We ran r2SCAN+U shifted to the HSE06 gap on Li3FeAl2O6 in C2/m and found that its onset of direct absorption at 1 per μm is 3.97 eV, its calculated onset above band gap is 0.18 eV, its onset of direct absorption at 10 per μm is 4.80 eV, its direct absorption at 589 nm is 0.00 per μm and its efficiency of an ideal solar cell 0.5 μm thick by direct absorption is 0.1 %. When Ti3IrGa2 in P4/mmm is calculated with r²SCAN, the absorption of a small sphere in water (400 to 700 nm) is 14 μm²/μm³ and the absorption of a small sphere in water (700 to 1350 nm) is 4.7 μm²/μm³. We ran r2SCAN+rVV10 on Cs5AuI4 in I4/m and found that its hole mass (in the ab plane) is 29 m_e and its hole mass (along c) is 1.2 m_e. We ran r2SCAN+U on LiBaCeBr6 in P-31c and found that its nearest neighbours (Li–Br) is 2.78 Å, its nearest neighbours (Ce–Br) is 2.92 Å and its nearest neighbours (Ba–Br) is 3.24 Å. We ran r²SCAN on TiMoGe4 in C2/m and found that its formation energy is -0.18 eV/atom. When SrB12Cl12 in P31c is calculated with r²SCAN, the mean Bader basin volume (Sr) is 21.7 Å³, the mean Bader basin volume (B) is 5.7 Å³ and the mean Bader basin volume (Cl) is 31.0 Å³. When CePaV2O8 in C2 is calculated with r2SCAN+U, the calculated band gap is 0.36 eV. When triuranium silicide in Pm-3m is calculated with r²SCAN, the unscreened plasma energy of free electrons is 4.77 eV, the lowest plasmon is 15.66 eV, the plasmonic quality −ε1/ε2 at 633 nm is 0.39, the sunlight absorbed by an opaque piece is 30 %, the daylight through a 10 nm film is 14 % and the mean interband ε2 from 800 to 2500 nm is 80. When Li2ThSnBr8 in P-1 is calculated with r2SCAN+rVV10, the electrons per atom (filled shells, Br 4p) is 5.4 and the band centre from the valence band top (filled shells, Br 4p) is -2.18 eV. When Ba4FePu3O12 in P-1 is calculated with r2SCAN+U shifted to the HSE06 gap, the refractive index at long wavelengths is 2.17, the electronic permittivity is 4.72, the refractive index at 589 nm is 2.31, the birefringence at long wavelengths is 0.106, the birefringence at 589 nm is 0.182 and the onset of direct absorption at 1 per μm is 2.47 eV. We ran r²SCAN on Ti3V4Mo2 in C2/m and found that its electrons per atom (filled shells, Ti 3d) is 2.9, its band centre from the Fermi level (filled shells, Ti 3d) is -1.40 eV, its electrons per atom (filled shells, V 3d) is 3.9, its band centre from the Fermi level (filled shells, V 3d) is -1.45 eV, its electrons per atom (filled shells, Mo 4d) is 5.5 and its band centre from the Fermi level (filled shells, Mo 4d) is -2.01 eV. When Cs3Re4O4(PO4)3 in P-43m is calculated with r²SCAN, the shear modulus is 31.6 GPa, the Young's modulus is 81.7 GPa, the Poisson ratio is 0.29, the density is 5.44 g/cm³, the hydrostatic bulk modulus is 65.7 GPa and the universal anisotropy index is 3.1. When BiCo2F9 in C2 is calculated with HSE06, the calculated band gap is 3.32 eV. We ran r2SCAN+rVV10 on C4H4CoN2O10V4 in P21/m and found that its net magnetic moment is 0.20 μB/atom. When NiRu2Pt2 in I4/mmm is calculated with r²SCAN, the states at Fermi level with spin-orbit coupling is 1.02 per eV per atom and the cohesive energy with spin-orbit coupling is 5.46 eV/atom. We ran r2SCAN+rVV10 on TlSbSeS in P-1 and found that its mean Bader basin volume (Tl) is 29.1 Å³, its mean Bader basin volume (Sb) is 24.9 Å³, its mean Bader basin volume (Se) is 31.0 Å³ and its mean Bader basin volume (S) is 27.8 Å³. We ran r²SCAN on Rh7Sn3 in C2/m and found that its mean Bader basin volume (Rh) is 15.8 Å³ and its mean Bader basin volume (Sn) is 14.5 Å³. When AgS2 in Cc is calculated with r²SCAN, the mean Bader charge (Ag) is 0.45 e and the mean Bader charge (S) is -0.23 e. When Ti3Nb in Pmmn is calculated with r²SCAN, the formation energy is 0.07 eV/atom. When Ni2IrSn4 in C2/m is calculated with r²SCAN, the electrons per atom (filled shells, Sn 5p) is 2.6 and the band centre from the Fermi level (filled shells, Sn 5p) is -3.64 eV. We ran r²SCAN on Sc6Fe2In in Immm and found that its formation energy is -0.17 eV/atom. When CsLaSiS4 in P21/m is calculated with HSE06, the calculated band gap is 3.75 eV. When SrCaSn6 in P-6m2 is calculated with r²SCAN, the mean Bader charge (Sr) is 1.33 e, the mean Bader charge (Ca) is 1.38 e and the mean Bader charge (Sn) is -0.45 e. When MnNi4Pt in Cmmm is calculated with r²SCAN, the volume is 11.9 Å³/atom.